First-principles data

Crystal & Case & Functional & Remark & Stable charge with the Fermi level at the VBM of amorphous Si3N4 [e] & Stable charge with the Fermi level at the CBM of amorphous Si3N4 [e] \\
\hline
O vacancy near the interface of SiO2 on Si3N4 (model 2) & at a depth of 0.6 Å in amorphous SiO$_{2}$ from interface 1, 2-fold coordinated by Si & TASK & one site in one model; shallow levels aren't counted & 2 & -1 \\